Simulation summary

DFT (r2SCAN) run on Sc3ZrAu4 (Im-3m), (321) surface finished: specific surface energy = 1.37 J m-2
DFT (r2SCAN) run on Cu3Ni (211) surface (#221), treated as non-magnetic finished: specific surface energy = 2.02 J m-2
r2SCAN+rVV10 run on VO2Cl (Pnma), (301) surface finished: specific surface energy = 0.19 J m-2
DFT (r2SCAN) run on NiFe (101) surface (#141) finished: specific surface energy = 2.47 J m-2
DFT (r2SCAN) run on Zn2SnSiAs4 (I-4), (102) surface finished: specific surface energy = 0.74 J m-2
DFT (r2SCAN) run on AlCuSi2As4 (102) surface (#112) (remark: may be polar) finished: specific surface energy = 0.81 J m-2
r2SCAN+U run on Ca2W3O8 (Cm), (010) surface (remark: perhaps lowered by a distortion) finished: specific surface energy = 1.68 J m-2
DFT (r2SCAN) run on ScSbS3 (01-15) surface (#161) finished: specific surface energy = 0.42 J m-2